When the (010) surface of LaNbO4 [Cmc21] (14.6 Å film) is calculated with HSEsol (remark: doubtful: it includes the strain energy of another functional's geometry), the specific surface energy is 0.72 J m-2.